Computed values

- Ti2Am2O5S2 in I4/mmm: r2SCAN calculated band gap 0.00 eV
- CsTh2P3O12 in C2/c: HSE06 calculated band gap 6.90 eV